Calculations on the point defect Se$_{S}$ (next to 4 Ni) in CoNi$_5$S$_8$ (space group F-43m) (6.25% Se-doped) with HSE12s yield a DOS near E$_F$ (about ±0.4 eV) of 0.355 states/eV per atom.